compound	case	theory	remark	result
unsupported (100) nanosheet comprising 6 cationic layers of m-ZrO2 (P21/c)	adsorbate density 2 HCl/28 Å² on each face	r2SCAN+rVV10	not checked against measurements; sensitive to the arrangement of H; the k-mesh can miss a band edge	ionization energy averaged over both surfaces 8.01 eV; electron affinity χ (two-surface average) 4.37 eV; theoretical energy band gap (counting any surface states) 3.6 eV
unsupported (011) nanosheet comprising 8 cationic layers of m-Hf0.5Zr0.5O2 (P21/c)	Hf and Zr occupying alternate planes, +1.5% equibiaxial strain, adsorbate-free	HSE06 on r2SCAN+rVV10 geometries	this method missed its lab check; the k-mesh can miss a band edge	bulk-based ionization potential (IP) of the surface with higher E_vac 6.86 eV; bulk-referenced ionization potential on the side with the lower vacuum level 6.84 eV
a free-standing (010) film of 4 cation layers cut from non-polar orthorhombic (Pbcn) HfO2	indexed on a 4.9 × 5.7 × 5.2 Å cell, bare	HSE06 on r2SCAN+rVV10 geometries	this method missed its lab check; the k-mesh can miss a band edge	IE from the bulk valence band edge (two-face mean) 8.61 eV